Simulation summary

## Sn₂ZrHf₃C₂ (space group P3m1)
PBEsol results
second-order elastic constant C33: 265.4 GPa
second-order elastic constant C44: 107.9 GPa
VRH Poisson's ratio: 0.232
longitudinal wave speed cL in a polycrystal: 5.043 km s⁻¹
polycrystalline transverse sound velocity: 2.981 km s⁻¹
Debye temperature from elastic constants: 381.5 K

## NiAg2Sn2 (space group P-6m2)
PBEsol results
second-order elastic constant C33: 179.6 GPa
second-order elastic constant C44: 34.92 GPa
VRH Poisson's ratio: 0.332
longitudinal wave speed cL in a polycrystal: 4.114 km s⁻¹
polycrystalline transverse sound velocity: 2.064 km s⁻¹
Debye temperature from elastic constants: 260.1 K